BaSb2AlGaO7 (R3) by r²SCAN → volume 17.7 Å³ per atom
La2YScO6 (P21/c) by MACE-MPA-0 (machine-learned potential) → volume 14.5 Å³ per atom
Rb6TaNbSe6Te2 (Cm) by r²SCAN → volume 38.4 Å³ per atom
ordered PbSe0.5Te0.5 (P4/nmm) by PET-OMat-S (machine-learned potential) → volume 32.8 Å³ per atom
SrNiCu2 (R3m) by PBEsol → volume 18.6 Å³ per atom
Ca2ScCuO6 (Fm-3m) by SevenNet-0 (machine-learned potential) → volume 11.9 Å³ per atom
V5Cu (P2/m) by HSE06 → volume 12.9 Å³ per atom
SrPtAl6 (P4/mmm) by PBEsol → volume 19.8 Å³ per atom